compound & case & theory & remark & core-level O 1s binding-energy shift (relative to the mean line inside the amorphous SiO2 on the channel's upper face without the defect) [eV] & initial-state part of the O 1s shift (relative to the mean line inside the amorphous SiO2 on the channel's upper face without the defect) [eV] & final-state (screening) part of the O 1s shift (relative to the mean line inside the amorphous SiO2 on the channel's upper face without the defect) [eV] \\
\hline
film of Hf₀.₅Zr₀.₅O₂ on SiO₂-covered Si(001) & O atom (bonded to 1 H at 0.98 Å, 2 Hf at 2.19 to 2.48 Å and 1 Zr at 2.32 Å; bonded to the added H; 2.1 Å into the amorphous Hf0.5Zr0.5O2 from the SiO2/Hf0.5Zr0.5O2 interface nearest the channel's lower face) at interstitial H (charge +1; 1.4 Å into the amorphous Hf0.5Zr0.5O2 from the SiO2/Hf0.5Zr0.5O2 interface nearest the channel's lower face) in a stack & PBEsol ΔSCF on HSE06 geometries & atoms' shifts narrowly missed their lab check; one small model of the interface; a final state kept from drawing electrons into an empty level; includes this model's interface dipole & 0.02 & 0.63 & -0.61 \\